Calculated properties

GeSi₂N₄ (Pm), uniaxially strained by -0.8% along [001] | GFN1-xTB (tight binding) | hole mass (harmonic mean over directions): 1.959 m_e | energy relative to the unstrained cell: 0.459 meV/atom | uniaxial stress, positive in tension: -1.542 GPa
La2ScAlO6 (P4/mmm) | DFT (PBEsol) | computed smallest direct gap: 2.853 eV
YSc₄N₅ (C2/m), biaxial ε∥ = +2%, (001) plane | DFT-LDA | computed band gap: 0.00 eV
W₂MoO₉ (P3̄m1) | AM05 | volume: 13.8 Å³ per atom
Ba₂C (R3̄m) | rSCAN (remark: doubtful) | density of states within about 0.2 eV of the Fermi level: 1.010 states/eV per atom
ScAgSe2 (R3m), on the lattice of ScAgS2 | DFT (PBEsol) (remark: doubtful: the gap is so narrow that the bands may be inverted) | hole mass (harmonic mean over directions): 0.262 m_e
ordered WSe₁.₅Te₀.₅ (P3m1) | DFT-LDA (remark: doubtful: it includes the strain energy of another functional's geometry) | energy of formation: -0.43 eV per atom
CoFe (P2₁/m) | optB88-vdW (remark: doubtful) | mean Fermi velocity: 3.025 10⁵ m/s
NbSi (Cmmm) | r2SCAN meta-GGA | density of states within about 0.2 eV of the Fermi level: 0.477 states/eV per atom | mean Fermi velocity: 7.919 10⁵ m/s | shear modulus (Hill average): 85.11 GPa | Young's modulus (Hill average): 219.2 GPa | Poisson's ratio (Hill average): 0.288 | longitudinal speed of sound in a polycrystal: 6.679 km/s
RbInTe2 (I4/mcm) | PET-MAD-S 1.6 (machine-learned potential) | energy of formation: -0.92 eV per atom
ScV₂N₂Br (P6̄m2) | AM05 | volume: 12.7 Å³ per atom
Bi₂YLuO₆ (P3m1) | DFT (PBEsol) | density: 9.226 g/cm³ | mean distance to the nearest neighbour: 2.286 Å | lattice constant a: 3.695 Å | lattice constant c: 11.84 Å | mean distance from the Bi site to its 7 nearest neighbours: 2.459 Å